Simulation summary

Q: What does r²SCAN give for BaSrCu2S3 [P21, no. 4]?
A: The magnetization M is 0.00 μB per atom.

Task: estimate the r²SCAN result for Ra2Ge [Fm-3m].
Answer: shear modulus μ 11 GPa and E 28 GPa

Task: estimate the r²SCAN result for Sc6Si [P63/mmc, no. 194].
Answer: magnetization M 0.68 μB per atom

Q: What does HSE06 give for Sn2Si [C2221, no. 20]?
A: The calculated bandgap is 1.33 eV.

Task: estimate the r2SCAN+U result for CaMnAl2O6 [P21/c, no. 14].
Answer: calculated smallest direct gap 2.78 eV

Experimentally, Bi2O3 (P21/c) has a cohesive energy of 1735.6 kJ/mol (298 K, standard enthalpy of atomisation). Experimentally, Bi2O3 (α (bismite), P21/c) has a density of 9.371 g/cm³ (298 K, X-ray density).
Q: What does r²SCAN give for Bi2O3 [Pnma, no. 62]?
A: The crystal density is 10.10 g/cc, the decomposition energy ΔE_d (compound minus competing phases) is 110 meV atom⁻¹ and the cohesive energy of the solid is 3.79 eV/atom.

Task: estimate the r²SCAN result for CoNi4GeTe2 [R3m, no. 160] (remark: the magnetic order is undecided).
Answer: magnetization M 0.00 μB per atom

Task: estimate the r²SCAN result for a (231)-oriented MgTi5Cr6Ge6 surface [Amm2, no. 38].
Answer: E_surf 1.63 J m⁻²

Task: estimate the r2SCAN+DMFT at 600 K result for ZnCr4N5 [I4/m, no. 87] (double counting: following, bands: r2scan, kelvin: 600).
Answer: share of the density of states projected onto magnetic ions at the poorer gap edge in dynamical mean-field theory (0 if there is no gap or a wide band sets it) 0.00 %

Q: What does r²SCAN give for Fe3Co2Si2 [P-4m2, no. 115]?
A: The atomic volume is 11.7 Å³/atom.

Task: estimate the r2SCAN+U result for LuVO3 perovskite.
Answer: shear modulus μ 95 GPa and E 248 GPa

Measurements on PtS (cooperite, P42/mmc) find a formation enthalpy of -81.6 kJ/mol.
Q: What does HSE06 give for PtS [P42/m, no. 84]?
A: The formation enthalpy is -0.57 eV/atom.